DFT results

When an interstitial O₂ molecule in amorphous In-Ga-Zn oxide (In:Ga:Zn = 1:4:1) is calculated with HISS (remark: a learned potential made the glass; not checked against measurements, and a related check on crystals missed), the standard deviation of the transition level ε(0/-2) over void-adjacent sites is 0.28 eV, the standard deviation of the transition level ε(0/-1) over void-adjacent sites is 0.39 eV and the standard deviation of the transition level ε(-1/-2) over void-adjacent sites is 0.35 eV.